Calculated properties

* HgGeSb2 (I-42d), (110) surface, 6.7 Å film: r²SCAN E_surf 0.42 J/m²
* Sr2LuBiO6 (C2/m), neutral Lu-on-Sr antisite, 30-atom cell: r²SCAN mean radial shift ⟨Δr⟩ of the defect's first neighbours (negative if inward) -0.353 Å, greatest distance moved by any host atom 0.397 Å